DFT results

* F_O in amorphous In-Ga-Zn-O (In:Ga:Zn = 2:3:1), at an O site originally bonded to Ga at 1.86 Å, Ga at 2.06 Å, In at 2.20 Å, In at 2.23 Å: HSE06 (relaxed in HSE06) (remark: a learned potential made the glass; not checked against measurements; one site in one model) Fermi level, counted upwards from the conduction band minimum, at which the ion takes two electrons and parts into a neutral O vacancy and a distant ion (charge +1) 0.26 eV
* AlH(Me-amd) adsorbed on Al/Cu-terminated θ-CuAl2(101), Me-amd: N,N'-dimethylacetamidinate: rev-vdW-DF2 minimum adsorbate–surface Al–Cu distance 2.36 Å, nearest-neighbour distance from adsorbate Al to surface Al 2.91 Å, minimum adsorbate–surface N–Al distance 2.07 Å, r_max(Al–N), adsorbate-internal bonds 2.07 Å, r_max(C–N), adsorbate-internal bonds 1.48 Å, Al-C bond length of the adsorbed species 2.46 Å